Calculated properties

The (010) surface of ScSbTe (Pnma) (8.1 Å film) was studied in optPBE-vdW, where its workfunction equals 4.81 eV.

Within r2SCAN meta-GGA, the (110) surface of LaUAs2 (No. 123) (film thickness 5.9 Å) is found to have a workfunction of 3.36 eV.

Within r2SCAN meta-GGA, the (010) surface of Mo3CoNi2Si3 (Imm2) (8.1 Å film) is found to have a workfunction of 4.68 eV.

Within GGA-PBEsol, the (110) surface of Ti4WCo3 (P4/mmm) (10.7 Å film) is found to have a workfunction of 4.32 eV.

The (110) surface of Pt2Ni5Ga2 (No. 12) (film thickness 10.1 Å) was studied in HSE06 hybrid DFT, where its workfunction equals 4.83 eV.

Within vdW-DF2, a (0001) film of NbCo3 (about 14 Å thick, with Rh for the outermost Co) is found to have a workfunction of 5.43 eV.

Within BEEF-vdW, the (110) surface of ErPd2In (Fm-3m) (4.7 Å film) is found to have a workfunction of 3.32 eV.

The (10-10) surface of Sc8Te (No. 189) (film thickness 21.7 Å) was studied in r2SCAN meta-GGA, where its workfunction equals 3.38 eV.

The (110) surface of TiFeIrGa (No. 216) (film thickness 8.4 Å) was studied in vdW-DF2, where its workfunction equals 4.89 eV.

Within r2SCAN meta-GGA, the (110) surface of YPtGa4 (No. 63) (film thickness 12.2 Å) is found to have a workfunction of 3.80 eV.

Within BEEF-vdW, the (100) surface of NbWB (No. 63) (film thickness 9.7 Å) is found to have a workfunction of 4.38 eV.

Within HISS+SOC, the (11-20) surface of Zr2ZnN (R-3m) (9.8 Å film) is found to have a workfunction of 3.22 eV.

The (100) surface of BaPd2Sn2 (P4/nmm) (7.1 Å film) was studied in HISS+SOC, where its workfunction equals 3.54 eV.

The (001) surface of Zr3Sn (No. 63) (film thickness 7.7 Å) was studied in r2SCAN meta-GGA, where its workfunction equals 4.01 eV.

The (100) surface of Hf2CuGe2 (No. 12) (film thickness 8.9 Å) was studied in GGA-PBEsol, where its workfunction equals 4.13 eV.

Within r2SCAN meta-GGA, the (101) surface of BaPd2Au4 (No. 139) (film thickness 12.9 Å) is found to have a workfunction of 4.82 eV.